r2SCAN+rVV10 gives CdSiN2 (Pna21, no. 33) an average volume per atom of 11.8 Å³/atom.
HSE06 gives CuGaSi2N4 (Pc) a theoretical electronic band gap of 3.29 eV.